{"formula": "F-43m GaAs host with germanium incorporated at 3.12% of the arsenic lattice positions (6.9×10²⁰ cm⁻³)", "case": "ordered neutral dopants, r2SCAN lattice parameters of the pristine host, site symmetry -43m", "xc": "DFT (r2SCAN)", "remark": "not checked against measurements", "average first-shell distance around germanium [Å]": 2.410, "displacement of the Ge atom from its ideal lattice site [Å]": 0.00, "mean NN distance dNN of the replaced atom (undoped host) [Å]": 2.454}
{"formula": "3C-SiC (F-43m) with Ge on 0.926% of the Si sites (4.5×10²⁰ cm⁻³)", "case": "periodic array of neutral dopants, at the undoped r2SCAN lattice, site symmetry -43m", "xc": "DFT (r2SCAN)", "remark": "not checked against measurements", "average first-shell distance around germanium [Å]": 1.959, "displacement of the Ge atom from its ideal lattice site [Å]": 0.00, "mean NN distance dNN of the replaced atom (undoped host) [Å]": 1.887}
{"formula": "F-43m InP host with germanium incorporated at 3.7% of the phosphorus lattice positions (7.3×10²⁰ cm⁻³)", "case": "neutral dopant in a periodic supercell, lattice parameters fixed at undoped r2SCAN+rVV10 values, -43m site symmetry", "xc": "DFT (r2SCAN)", "remark": "not checked against measurements", "average first-shell distance around germanium [Å]": 2.572, "displacement of the Ge atom from its ideal lattice site [Å]": 0.00, "mean NN distance dNN of the replaced atom (undoped host) [Å]": 2.549}